Calculated properties

transition-state theory on ωB97M-V//r2SCAN+rVV10 run on a-Al₂O₃ slab with 7.2 surface OH per nm², reaction C6H4N3* + H2 → benzotriazole + H* at a full inhibitor layer of benzotriazole (bound by benzotriazole + OH* → C6H4N3* + H2O; 3.6 per nm²), 1.11 nm² cell, gas at 10 Pa (remark: r2SCAN+rVV10 missed its lab check on layers' densities and losses; one patch of a glass that a learned potential made; other bonds change too; the slab has a lower form) finished: log10 of the reverse rate constant in s⁻¹ (250 °C) = 2.9, Arrhenius activation energy of desorption of the gaseous product (250 °C) = 1.52 eV, log10 of the rate constant of desorption of the gaseous product in s⁻¹ (250 °C) = 3.4, log10 of the reaction probability per collision (250 °C) = -17.8
transition-state theory on rev-vdW-DF2//r2SCAN+rVV10 run on a-Si₃N₄ slab terminated by NH₂ (4.3 nm⁻²) and NH (4.3 nm⁻²), reaction [C2H3O2]* + Hf(MeCp)2Me2 → Me* + [C2H3O2]Hf(MeCp)2Me (Hf(MeCp)2Me2 = dimethylbis(methylcyclopentadienyl)hafnium) at a full inhibitor layer of acetic acid (bound by AcOH + NH2* → C2H3O2* + NH3; 4.3 per nm²), less one molecule per cell,, 1.16 nm² cell, gas at 10 Pa (remark: not checked against measurements; from a constrained structure, not a true saddle; its edge-sharing tetrahedra may be unusually reactive; one patch of a glass that a learned potential made; the slab has a lower form; with estimated vibrations) finished: log10 of the reverse rate constant in s⁻¹ (250 °C) = -10.5, log10 of the reaction probability per collision (250 °C) = -15.8
transition-state theory on r2SCAN+rVV10 run on a-HfO₂ slab with 6.7 surface OH per nm², reaction [C6H6N]* + HfI4 → I* + [C6H6N]HfI3 at a full inhibitor layer of aniline (bound by aniline + OH* → C6H6N* + H2O; 4.2 per nm²), less one molecule per cell,, 1.19 nm² cell, gas at 10 Pa (remark: not checked against measurements; from a constrained structure, not a true saddle; in the adsorbed product the ligand only bridges to the surface; one patch of a glass that a learned potential made; the constraint may raise the top; with estimated vibrations) finished: log10 of the reverse rate constant in s⁻¹ (250 °C) = 10.6
transition-state theory on rev-vdW-DF2//r2SCAN+rVV10 run on Co(0001) (clean surface), reaction [C2H5O]* + MoO2Cl2 → Cl* + [C2H5O]MoO2Cl at a full inhibitor layer of ethanol (bound by EtOH → C2H5O* + ½ H2; 5.4 per nm²), 1.47 nm² cell, gas at 10 Pa (remark: not checked against measurements; from a constrained structure, not a true saddle; the top may be a constrained point on the way into the layer; with estimated vibrations) finished: log10 of the reverse rate constant in s⁻¹ (400 °C) = 2.6, log10 of the reaction probability per collision (400 °C) = -4.7
transition-state theory on optB88-vdW//r2SCAN+rVV10 run on bare Cu(111), reaction HfCp(NMe2)3 → C11H22HfN3* + H* (by C-H scission; HfCp(NMe2)3 = (cyclopentadienyl)tris(dimethylamido)hafnium) at a full inhibitor layer of acetic acid (bound by AcOH → C2H3O2* + ½ H2; 6.7 per nm²), less one molecule per cell,, 1.48 nm² cell, gas at 10 Pa (remark: not checked against measurements; a product has no bond to the surface, and might desorb; an unconfirmed saddle; with estimated vibrations) finished: log10 of the reverse rate constant in s⁻¹ (250 °C) = 9.0
transition-state theory on rev-vdW-DF2//r2SCAN+rVV10 run on Mo(110) (clean surface), reaction [C4H9S]* + MoCl5 → Cl* + [C4H9S]MoCl4* at a full inhibitor layer of butanethiol (bound by BuSH → C4H9S* + ½ H2; 5.9 per nm²), less one molecule per cell,, 1.54 nm² cell, gas at 10 Pa (remark: not checked against measurements; from a constrained structure, not a true saddle; other bonds change too; the top may be a constrained point on the way into the layer; with estimated vibrations) finished: log10 of the reverse rate constant in s⁻¹ (400 °C) = -10.5
transition-state theory on r2SCAN+rVV10 run on bare Ru(0001), reaction Ru(EtCp)(NC4H4) → C11H12NRu* + H* (by C-H scission; Ru(EtCp)(NC4H4) = (ethylcyclopentadienyl)(pyrrolyl)ruthenium), 1.01 nm² cell, gas at 10 Pa (remark: this method missed its lab check on sticking probabilities; crowded by its periodic images; with estimated vibrations) finished: log10 of the reverse rate constant in s⁻¹ (250 °C) = 6.9, log10 of the reaction probability per collision (250 °C) = 0.0
transition-state theory on optB88-vdW//r2SCAN+rVV10 run on methylated a-SiO₂ (SiOCH model) with 2.8 Si-CH₃ and 1.4 OH per nm², reaction O-H* + IMe → O* and (IMe·H)* (IMe = 1,3-dimethylimidazol-2-ylidene), 1.45 nm² cell, gas at 10 Pa (remark: r2SCAN+rVV10 missed its lab check on sticking probabilities; one patch of a glass that a learned potential made; the slab may have a lower form) finished: log10 of the reverse rate constant in s⁻¹ (250 °C) = 12.2, log10 of the forward rate per site in s⁻¹, ignoring the reverse reaction (250 °C) = 4.4